Calculated properties

r2SCAN gives FePS (P21/c) a Debye sound velocity of 5.96 km/s, a maximum speed of sound in any direction of 9.33 km/s, a speed of the slowest acoustic mode in its slowest direction of 4.69 km/s, a polycrystalline acoustic impedance of 43.3 MRayl and a Cahill–Watson–Pohl κL,min at T = 300 K of 1.43 W/m·K. r2SCAN gives CaV(BO3)2 (P-1) a Debye sound velocity of 4.49 km/s, a maximum speed of sound in any direction of 9.90 km/s, a speed of the slowest acoustic mode in its slowest direction of 2.89 km/s, a polycrystalline acoustic impedance of 26.7 MRayl and a Cahill–Watson–Pohl κL,min at T = 300 K of 1.43 W/m·K. PBE predicts that YCo4P3 (P4/mmm) (remark: metallic, and in good metals electrons carry most of the heat) has a Debye sound velocity of 4.28 km/s, a maximum speed of sound in any direction of 7.08 km/s, a speed of the slowest acoustic mode in its slowest direction of 3.51 km/s, a polycrystalline acoustic impedance of 45.2 MRayl and a Cahill–Watson–Pohl κL,min at T = 300 K of 1.20 W/m·K. r2SCAN predicts that ZrTi2O2 (Cmmm) (remark: metallic, and in good metals electrons carry most of the heat) has a Debye sound velocity of 4.99 km/s, a maximum speed of sound in any direction of 8.23 km/s, a speed of the slowest acoustic mode in its slowest direction of 4.25 km/s, a polycrystalline acoustic impedance of 46.1 MRayl and a Cahill–Watson–Pohl κL,min at T = 300 K of 1.35 W/m·K. PBE predicts that EuPd3Si2 (P6/mmm) (remark: metallic, and in good metals electrons carry most of the heat) has a Debye sound velocity of 2.64 km/s, a maximum speed of sound in any direction of 5.27 km/s, a speed of the slowest acoustic mode in its slowest direction of 2.19 km/s, a polycrystalline acoustic impedance of 38.4 MRayl and a Cahill–Watson–Pohl κL,min at T = 300 K of 0.71 W/m·K. PBE predicts that LuCo4P3 (P4/mmm) (remark: metallic, and in good metals electrons carry most of the heat) has a Debye sound velocity of 3.92 km/s, a maximum speed of sound in any direction of 6.37 km/s, a speed of the slowest acoustic mode in its slowest direction of 3.33 km/s, a polycrystalline acoustic impedance of 51.5 MRayl and a Cahill–Watson–Pohl κL,min at T = 300 K of 1.15 W/m·K. r2SCAN gives YPt2Si2 (P4/nmm) (remark: metallic, and in good metals electrons carry most of the heat) a Debye sound velocity of 2.19 km/s, a maximum speed of sound in any direction of 5.04 km/s, a speed of the slowest acoustic mode in its slowest direction of 0.97 km/s, a polycrystalline acoustic impedance of 47.8 MRayl and a Cahill–Watson–Pohl κL,min at T = 300 K of 0.66 W/m·K. PBE gives UCo (I213) (remark: metallic, and in good metals electrons carry most of the heat) a Debye sound velocity of 2.13 km/s, a maximum speed of sound in any direction of 4.67 km/s, a speed of the slowest acoustic mode in its slowest direction of 1.54 km/s, a polycrystalline acoustic impedance of 65.1 MRayl and a Cahill–Watson–Pohl κL,min at T = 300 K of 0.67 W/m·K. r2SCAN+rVV10 gives Rb2PbCl6 (Fm-3m) a Debye sound velocity of 1.72 km/s, a maximum speed of sound in any direction of 3.01 km/s, a speed of the slowest acoustic mode in its slowest direction of 1.26 km/s, a polycrystalline acoustic impedance of 10.7 MRayl and a Cahill–Watson–Pohl κL,min at T = 300 K of 0.34 W/m·K. PBEsol predicts that RbTlS (C2/m) has a Debye sound velocity of 1.20 km/s, a maximum speed of sound in any direction of 2.71 km/s, a speed of the slowest acoustic mode in its slowest direction of 0.66 km/s, a polycrystalline acoustic impedance of 9.8 MRayl and a Cahill–Watson–Pohl κL,min at T = 300 K of 0.22 W/m·K. r2SCAN+rVV10 gives CaAl2Si2-type BaCd2As2 (P-3m1) a Debye sound velocity of 2.44 km/s, a maximum speed of sound in any direction of 4.08 km/s, a speed of the slowest acoustic mode in its slowest direction of 1.96 km/s, a polycrystalline acoustic impedance of 24.1 MRayl and a Cahill–Watson–Pohl κL,min at T = 300 K of 0.49 W/m·K.